DFT results

Formula  Space group  Case  Functional  Result
shandite-type Ni3In2S2  -  -  r²SCAN  bulk modulus B_0 86 GPa
Ca2Bi10O17  P1  interstitial Si  the study of a defect (r²SCAN+rVV10, against HSE06's band edges)  ΔE_f of the interstitial (E_F at mid-gap, μ of the pure element) -4.01 eV
tetragonal ScMn2Al5  I4/mmm, tetragonal  -  r²SCAN  square root of the Fermi-surface average of v_F² 3.69 10⁵ m/s; a-axis plasma frequency 3.36 eV; plasma frequency along the b axis 3.36 eV; ω_p,c 1.36 eV
orthorhombic Hf3Rh4Si4  Immm, orthorhombic  -  r²SCAN  volume per atom 15 Å^3/atom
L10 MnIr  P4/mmm  (101) surface  r²SCAN  electron work function 4.9 eV
triclinic In27As26N  P1, triclinic  -  HSE06  density ρ 5.60 g/cc; E_compound − E_competing phases 23 meV atom⁻¹
Pb8HfTi15O48  Cm  -  B3LYP  net magnetic moment μ 0.0 μB per atom
tetragonal Co6AlGe  P4/mmm, tetragonal  -  r²SCAN  maximum local magnetic moment 1.98 μB; saturation magnetic polarisation J_s 1.18 T; absolute spin polarisation at the Fermi level 15 %; E(lowest non-FM order) − E(FM) 150 meV per magnetic atom
Sr4HfO6  R-3c  -  an optimally tuned hybrid with spin-orbit coupling  calculated energy band gap 6.2 eV
trigonal YCuTe2  P3m1, trigonal  -  r²SCAN+rVV10  ΔH_f -1.0 eV atom⁻¹
orthorhombic BaCuScTe3  Cmcm, orthorhombic  -  r²SCAN+rVV10  ΔH_f -1.4 eV atom⁻¹
monoclinic ScIrO4  P21/c, monoclinic  interstitial Na atom  r²SCAN  partial atomic volume of a single added Na atom 8.9 Å3; difference in total cell magnetic moment (with minus without one interstitial Na atom) 0.99 μB